DFT results

rock-salt ScAs, partner: SrTiO3(001) by r2SCAN => r²SCAN work of adhesion W$_{ad}$ with SrTiO$_3$(001) 1.21 J/m2, W$_{ad}$/W$_{coh}$ on SrTiO$_3$(001) (r2SCAN) 0.81